At the optB88-vdW level, LuYAsSb (R3m) (on the lattice of LaYAsSb) shows a density of states within about 0.2 eV of the Fermi level of 0.129 states/eV per atom.
At the TPSS level, AlB4N5 (I-4) (+1.5% uniaxial strain along [001]) shows a hole mass (harmonic mean over directions) of 0.606 m_e, an energy relative to the unstrained cell of 2.338 meV/atom and a uniaxial stress, positive in tension of 7.728 GPa.